When HfCrMn (Imma, #74) is calculated with r2SCAN + spin-orbit coupling, the magnetic anisotropy constant K is 5.01 MJ/m³ and the MAE is 0.74 meV per magnetic atom.

We ran r2SCAN on Ba3Pd7Ga2 (R-3m) and found that its bare intraband plasma frequency ħω_p is 3.00 eV, its lowest principal unscreened plasma frequency is 2.46 eV, its energy of the lowest-lying plasmon is 19.91 eV, its solar absorptivity of the opaque material is 47 %, its light transmittance τv of a 10 nm layer is 28 % and its spectral width of the hyperbolic regime is 0.00 eV.